the reaction SiH3OC(CH3)(CHC(CH3)(O))* → acac* + SiH3* on Ru(10-15), acac: acetylacetonate | optB88-vdW//rev-vdW-DF2 (remark: the same calculation in rev-vdW-DF2 missed its lab check; it probably has a faster way to split; only an estimate, as no saddle converged; a reactant or product has no intact minimum) | energy of the transition state relative to the gas-phase reactant: -2.05 eV
(CH$_{3}$)$_{3}$CNH$_{2}$(a) → CH$_{3}$C(CH$_{2}$)(CH$_{3}$)NH$_{2}$(a) + H(a) on the Ir(111) surface with a preadsorbed fluorine density of 11.6 atoms/nm², 1.03 nm² of surface per periodic cell | RPBE//rev-vdW-DF2 (remark: any barrier to entering the layer is left out) | energy of the transition state relative to the gas-phase reactant: -0.86 eV